Calculated properties

ωB97X-D3(BJ) gives gaseous Ru(NH2)(hfac)(CO)2 (name: amidodicarbonyl(hexafluoroacetylacetonato)ruthenium) a smallest carbon–ruthenium–nitrogen angle of 92 °, a max. bond angle C-Ru-N of 114 °, a smallest carbon–ruthenium–oxygen angle of 92 °, a max. bond angle C-Ru-O of 175 °, a smallest nitrogen–ruthenium–oxygen angle of 84 ° and a max. bond angle N-Ru-O of 153 °.